Formula  Symmetry  Theory  Result  measured
stannous telluride  No. 160  r2SCAN+rVV10  rate of change of the band gap with pressure -127 meV/GPa; theoretical slope of E_g versus the natural logarithm of volume 4.57 eV; theoretical logarithmic volume derivative of the minimum direct bandgap 4.33 eV; bulk modulus of elasticity 36.0 GPa  SnTe (cubic, Fm-3m): bulk modulus = 44.7 GPa (single crystal, 150 K, from single-crystal elastic constants)
PdPt8In2  No. 71  r2SCAN  theoretical E_g 0.00 eV  -
LaRh2Zn4  No. 136  r2SCAN  width of the energy range where the principal components of Re ε differ in sign 0.00 eV; ⟨ε_2^inter⟩ (800–2500 nm) 37  -
Ca2LaRh2  No. 71  r2SCAN  ε_2 at 3 eV excluding the intraband (Drude) term 12; ε_2 at 5 eV excluding the intraband (Drude) term 5.5  -
ScPt2Ga  Cmcm  r2SCAN  unscreened intraband plasma energy 4.24 eV; smallest eigenvalue of the unscreened plasma frequency tensor 3.31 eV; lowest plasmon frequency 13.50 eV; percentage of solar radiation absorbed by an opaque slab 46 %; visible light transmittance of a 10 nm film 26 %; width of the energy range where the principal components of Re ε differ in sign 0.00 eV  -
ScZrAu  Pnma  r2SCAN  N(E_F) including spin-orbit coupling 0.39 per eV per atom  -
TiPN3  No. 15  r2SCAN + spin-orbit coupling  spin splitting ΔE_VB 0.00 meV; VB spin-splitting coefficient α 0.00 eV Å; conduction-band spin splitting Δ_c 0.00 meV; spin-splitting strength α in the conduction band 0.00 eV Å  -
CaCoC  No. 14  HSE06  theoretical E_g 0.00 eV  -